| Crystal | Space group | Functional | DOS within ~0.4 eV of E<sub>F</sub> [states/eV per atom] |
|---|---|---|---|
| Al<sub>2</sub>InB<sub>5</sub>N<sub>8</sub> | P3m1 | r2SCAN+D3(BJ) | 0.187 |